Simulation summary

With PBEsol, we obtain for europium cobalt phosphide (EuCo$_{4}$P$_{3}$) in P4/mmm (remark: without LO-TO splitting) a highest-frequency Γ mode without LO–TO splitting of 420 1/cm.

With PBEsol, we obtain for potassium aluminum hydride (K$_{2}$AlH$_{5}$) in P4/mmm (remark: without LO-TO splitting) a highest-frequency Γ mode without LO–TO splitting of 1507 1/cm.

Calculations on Cd$_{2}$Zn$_{2}$S$_{3}$Se in P3m1 (at the lattice parameters of Mg$_{2}$Zn$_{2}$S$_{3}$Se) with PBEsol (remark: without LO-TO splitting) yield a highest-frequency Γ mode without LO–TO splitting of 354 1/cm.

Calculations on TiNbGe$_{2}$Si$_{2}$ in F222 with PBEsol (remark: without LO-TO splitting) yield a highest-frequency Γ mode without LO–TO splitting of 375 1/cm.

With PBEsol, we obtain for Mg2Hg3Se5 in I-4m2 (remark: without LO-TO splitting) a highest-frequency Γ mode without LO–TO splitting of 298 1/cm.

Calculations on sodium lithium iodide (Na$_{4}$LiI$_{5}$) in R$\bar{3}$m with SevenNet-0 (machine-learned potential) (remark: without LO-TO splitting) yield a highest-frequency Γ mode without LO–TO splitting of 199 1/cm.

Calculations on the Sc-Pd-Ag compound Sc$_{2}$Pd$_{3}$Ag in P4mm with SevenNet-0 (machine-learned potential) (remark: without LO-TO splitting) yield a highest-frequency Γ mode without LO–TO splitting of 208 1/cm.

Calculations on ThCr2Si2-type BaCu$_{2}$S$_{2}$ (sheared by +5.4% between the [001] and [100] axes) with MACE-MPA-0 (machine-learned potential) (remark: without LO-TO splitting) yield a highest-frequency Γ mode without LO–TO splitting of 258 1/cm.